DFT results

## Zr$_6$Ni$_2$N (C2/m, no. 12)
DFT-r2SCAN results
mass density: 6.96 g cm⁻³
decomposition energy (negative if stable): 11 meV/atom
atomisation energy per atom: 6.03 eV atom⁻¹
electronic density of states at the Fermi level N(E$_F$): 0.72 per eV per atom

## Cd$_2$SeS (I$\bar{4}$2d, no. 122)
DFT-r2SCAN results
mass density: 5.16 g cm⁻³
decomposition energy (negative if stable): 4 meV/atom
atomisation energy per atom: 2.68 eV atom⁻¹

## D022 HfGa$_3$ (I4/mmm, no. 139)
DFT-r2SCAN results
mass density: 9.59 g cm⁻³
decomposition energy (negative if stable): -37 meV/atom
atomisation energy per atom: 4.13 eV atom⁻¹
electronic density of states at the Fermi level N(E$_F$): 0.24 per eV per atom

## CuIn$_{12}$V$_3$O$_{28}$ (P1, no. 1)
DFT-r2SCAN results
mass density: 6.54 g cm⁻³
atomisation energy per atom: 4.68 eV atom⁻¹

## Ba$_2$SrPd (Pnma, no. 62)
DFT-r2SCAN results
mass density: 4.43 g cm⁻³
decomposition energy (negative if stable): 47 meV/atom
atomisation energy per atom: 2.81 eV atom⁻¹
electronic density of states at the Fermi level N(E$_F$): 0.79 per eV per atom

## FeCo$_4$Al$_3$ (P4/mmm, no. 123)
DFT-r2SCAN results
mass density: 6.81 g cm⁻³
decomposition energy (negative if stable): 21 meV/atom
atomisation energy per atom: 4.73 eV atom⁻¹
electronic density of states at the Fermi level N(E$_F$): 0.23 per eV per atom

## MgO
DFT-r2SCAN results
mass density: 3.63 g cm⁻³
decomposition energy (negative if stable): -1584 meV/atom
atomisation energy per atom: 5.26 eV atom⁻¹
measured: density = 3.6 g/cm³ (periclase, cubic), cohesive energy = 5.2 eV per atom (from formation heats)

## CoGa$_2$ (Fddd, no. 70)
DFT-r2SCAN results
mass density: 7.83 g cm⁻³
decomposition energy (negative if stable): 63 meV/atom
atomisation energy per atom: 3.61 eV atom⁻¹
electronic density of states at the Fermi level N(E$_F$): 0.49 per eV per atom